Calculated properties

compound; space group; case; theory; remark; result
UPdPt₄; F4̄3m; -; mBEEF; -; E_form -0.56 eV per atom
Ag₂MnGaSe₄; Ama2; -; HSE06; -; magnetization M 0.51 μB per atom
V2Pt3S6Se4; P3m1; -; PBEsol+DMFT; -; "largest long-lived d-shell local moment in the paramagnetic state 1.224 μB; largest instantaneous d-shell moment m_inst 2.043 μB; quasiparticle mass enhancement 1/Z 1.994"
Ba₂BiNbO₆; I4/m; -; TASK; -; electron effective mass m* 0.65 m_0
Cu3Co2PtNi2; Fmmm; -; HSE06; doubtful: it relaxed to a cell whose proportions differ from the given one's by over 8%; atomic volume 12.5 Å^3/atom
PbCuAsS₄; C2; -; BEEF-vdW; doubtful: it includes the strain energy of another functional's geometry; E_form -0.21 eV per atom
Cs2HfO3; Cmce; -; PBEsol; without LO-TO splitting; highest optical phonon frequency at Γ 835 1/cm
KIn₃I₄; Cmmm; -; HSE06; -; E_form -0.84 eV per atom
Nb₃TeS₅; P31m; -; GFN1-xTB (tight binding); doubtful: it relaxed to a cell whose proportions differ from the given one's by over 8%; calculated electronic band gap 0.00 eV
C₁₀H₂CuF₁₂O₄; P1̄; at 3 GPa; optB86b-vdW; -; magnetization M 0.03 μB per atom
Fe₁₀InSn; C2/m; -; PBEsol; -; atomic volume 12.3 Å^3/atom
NaPbHfNbO₆; F4̄3m; -; LDA; -; calculated electronic band gap 2.58 eV
MnAu2Ag6; P-1; +1% uniaxial strain along [100]; SevenNet-l3i5 (machine-learned potential); -; "E(ε) − E(0) 0.173 meV atom⁻¹; uniaxial normal stress (compression negative) 0.317 GPa"
Co₃NiAl₆; Amm2; -; HISS; -; "density of states within about 0.2 eV of the Fermi energy 0.104 states/eV per atom; spin polarization near the Fermi level 54.70 %; largest local spin magnetic moment μ_spin 1.491 μB"
HfPdAg; I4mm; +0.5% uniaxial strain along [110]; CHGNet 0.3.0 (machine-learned potential); -; "E(ε) − E(0) 0.133 meV atom⁻¹; uniaxial normal stress (compression negative) 0.459 GPa"
CaAu4P2; R-3m; -; PET-MAD-S 1.6 (machine-learned potential); without LO-TO splitting; highest optical phonon frequency at Γ 224 1/cm
SrMnGa₃; Pm3̄m; -; SevenNet-l3i5 (machine-learned potential); -; B_0 68 GPa
Ta₅Mn₄Ni; P4/mmm; at 16 GPa; PET-OMat-S (machine-learned potential); -; atomic volume 13.5 Å^3/atom
Li₂AgAuAs₄; P1; -; PBEsol0; -; atomic volume 19.6 Å^3/atom
ordered AlAs₀.₇₅Sb₀.₂₅; R3m; -1% uniaxial strain along [0001]; LAK; -; electron effective mass m* 0.35 m_0
Zr₂TiPtS₈; P2/m; +3.6% uniaxial strain along [010]; LDA; -; calculated direct gap E_g,dir 0.415 eV
Mn4Fe3Al; Immm; -; PBEsol; doubtful; "density of states within about 0.2 eV of the Fermi energy 0.830 states/eV per atom; spin polarization near the Fermi level 41.28 %; largest local spin magnetic moment μ_spin 2.454 μB"
ordered Zr₀.₂₅Hf₀.₇₅Si₀.₇₅Ge₀.₂₅; Pm; -; LDA; doubtful: it includes the strain energy of another functional's geometry; E_form -0.88 eV per atom
magnesium orthogermanate (Mg₂GeO₄); I4/mmm; -; LDA; -; lowest Γ-point phonon frequency excluding acoustic modes (imaginary reported as negative) -219.9 1/cm
Ni₂SSe₂; R3̄m; at 6 GPa; v2-sregTM; -; density of states within about 0.2 eV of the Fermi energy 0.599 states/eV per atom
Fe2Te; Cmcm; on the lattice of Ni2Te; PBEsol+DMFT; -; calculated electronic band gap 0.00 eV
vanadium digermanide (VGe₂); Fddd; -; r²SCAN; -; density of states within about 0.4 eV of the Fermi energy 0.502 states/eV per atom
CuY₂PSe₂; I4̄m2; -; LAK; -; atomic volume 29.3 Å^3/atom
C2H6N10O2; P-1; -; r²SCAN; doubtful; electron effective mass m* 3.05 m_0
IrNi₃Ti₆Al₂; P3m1; -; r²SCAN; -; magnetization M 0.10 μB per atom
ordered VS₁.₅Te₀.₂₅Se₀.₂₅; P1; -; rev-vdW-DF2; -; E_form -0.91 eV per atom
ordered Sn₂.₅Ge₁.₅C; R3m; -; r²SCAN; -; density of states within about 0.2 eV of the Fermi energy 0.139 states/eV per atom